First-principles data

With harmonic transition-state theory on RPBE//rev-vdW-DF2, we obtain for the reaction CH3CH(CH3)O* → CH3C(CH3)O* + H* on Ru(0001) a log10 of the rate constant of the forward reaction in s⁻¹ at 200 °C of 4.4, a log10 of the rate constant of the forward reaction in s⁻¹ at 300 °C of 5.9, a log10 of the rate constant of the forward reaction in s⁻¹ at 400 °C of 7.0 and a log10 kb (s⁻¹ per site, unit coverages) at 300 °C of 8.2. With harmonic transition-state theory on r²SCAN+rVV10//rev-vdW-DF2, we obtain for the decomposition of surface-bound SiH3Cl to surface-bound SiH3 and chlorine adatom on Mo(111) (remark: the same calculation in rev-vdW-DF2 missed its lab check on barriers; it probably has a faster way to split) a log10 of the rate constant of the forward reaction in s⁻¹ at 200 °C of 12.1, a log10 of the rate constant of the forward reaction in s⁻¹ at 300 °C of 12.2, a log10 of the rate constant of the forward reaction in s⁻¹ at 400 °C of 12.3, a log10 kb (s⁻¹ per site, unit coverages) at 300 °C of -7.9 and a log10 of the reactive sticking probability at 300 °C of 0.0. With harmonic transition-state theory on optB88-vdW//rev-vdW-DF2, we obtain for the reaction NBN* → BN* + N* on Rh(211) (remark: the same calculation in rev-vdW-DF2 missed its lab check on barriers; the barrier may be too low, as DFT didn't follow the whole path) a log10 of the rate constant of the forward reaction in s⁻¹ at 200 °C of 6.0, a log10 of the rate constant of the forward reaction in s⁻¹ at 300 °C of 7.2, a log10 of the rate constant of the forward reaction in s⁻¹ at 400 °C of 8.1 and a log10 kb (s⁻¹ per site, unit coverages) at 300 °C of 2.6. With harmonic transition-state theory on r²SCAN+rVV10//rev-vdW-DF2, we obtain for ring cleavage of surface-bound cyclo[CCCH2CHCCCH2CH] to give the open-chain species CCH2CHCCCH2CHC* on Ir(111) (remark: the same calculation in rev-vdW-DF2 missed its lab check on barriers) a log10 of the rate constant of the forward reaction in s⁻¹ at 200 °C of 0.6, a log10 of the rate constant of the forward reaction in s⁻¹ at 300 °C of 2.8, a log10 of the rate constant of the forward reaction in s⁻¹ at 400 °C of 4.4 and a log10 kb(300 °C) in s⁻¹, backward reaction of -4.3.